HSEsol run on (11-20) BiTlSeTe surface [R3m], 4.3 Å thick film finished: E_vac − E_VBM = 5.16 eV
RPBE run on NaFeO2 [R-3m], (11-20) surface, 5.7 Å film finished: magnetic moment per atom = 0.59 μ_B/atom
PBE+D3 run on Ga2CO [P3m1], (11-20) surface, 9.9 Å film (remark: doubtful) finished: work function = 4.93 eV
BLYP run on cubic Mn2O3, V_Mn^{×} defect (site 1 of 2), manganese-rich, 40 atoms/cell (remark: doubtful: it includes the strain energy of another functional's geometry) finished: defect formation enthalpy ΔH_f = 2.33 eV
DFT (PBEsol) run on (11-20) InScY2N4 surface [R-3m], 5.0 Å thick film finished: E_vac − E_VBM = 3.37 eV
PET-MAD-S 1.6+D3(BJ) (machine-learned potential) run on GeSi5N8 [I-4], Al_Si defect (site 1 of 2), 1 in every 10 substituted finished: substitution energy E_sub = 0.80 eV
DFT (PBEsol) run on (11-20) Ga2In3P3As2 surface [R3m], 4.1 Å thick film finished: conduction band minimum below the vacuum level = 3.70 eV
DFT (PBEsol) run on AlTi3Co4 [Im-3m], Sn_Al defect, 1 in every 4 substituted finished: lattice constant a = 5.849 Å, mean dopant–neighbour distance over the 8 closest atoms = 2.595 Å, relative change in volume per atom = 1.664 %
DFT (PBEsol) run on GaIn3P4 [Amm2], V_P^{×} defect (next to 1 Ga and 3 In), 32-atom cell, μ_i = μ_i(pure element) finished: defect formation enthalpy ΔH_f = 2.38 eV
DFT-LDA run on AlGa3B2AsSb5 [Cm] finished: energy of mixing ΔE_mix (reference states: Ga3Al3AsSb5 and Ga3B3AsSb5, both in space group P1) = 34.35 meV/atom
DFT (PBE) run on VTa2N3 [P3] finished: formation energy = -1.10 eV atom⁻¹
PET-OMAD-S (machine-learned potential) run on Mo3TiC2N2 [P-3m1] finished: elastic stiffness constant C44 = 202.0 GPa, Poisson's ratio (Voigt–Reuss–Hill average) = 0.241
DFT (PBE) run on CuAuSn, (001) film, about 13 Å thick, with In for the outermost Sn (remark: doubtful) finished: electronic density of states near the Fermi level (within about 0.2 eV) = 0.429 states/eV per atom
optB88-vdW run on GeSb2S2Te2 [R3m], two-dimensional crystal, 1L nanosheet finished: computed direct band gap = 0.512 eV
PBE+U run on SnTiSi2O8 [Pm] finished: effective mass of electrons = 0.88 mₑ
DFT (PBEsol) run on rock salt InN finished: lattice constant a = 4.641 Å, ρ = 8.560 g/cm3, mean NN distance = 2.320 Å, average bond length from N to its 6 closest atoms = 2.320 Å [experimental value: InN (wurtzite, P63mc): density 6.88 g/cm³ (300 K)]
HSE06 hybrid DFT run on SnRuBa2O6 [P4/mmm] (remark: doubtful) finished: maximum site-projected spin moment = 1.130 μB
DFT (PBEsol) run on Mg3Sb2P4 [P-43m] finished: atomic volume = 25.3 A^3/atom
DFT (PBEsol) run on (010) GeSiC surface [Imm2], 6.8 Å thick film finished: electronic density of states near the Fermi level (within about 0.2 eV) = 0.165 states/eV per atom
DFT (PBEsol) run on SnGeTe2 [Cm] finished: atomic volume = 28.4 A^3/atom
PBE+D3 run on hexagonal La2O3 [P-3m1], (0001) surface, 6.0 Å film finished: conduction band minimum below the vacuum level = 1.46 eV [experimental value: La2O3 (P-3m1): electron affinity 1.9 eV]
r²SCAN+D3(BJ)-ATM run on Ga3In5Te2Se2S4 [P3m1] finished: atomic volume = 27.6 A^3/atom
r2SCAN meta-GGA run on CoMg2 [P6222] finished: magnetic moment per atom = 0.36 μ_B/atom
PBE+D3(BJ) run on MoWSSe3 [P3m1] finished: lattice constant a = 3.245 Å, unit cell dimension c = 12.61 Å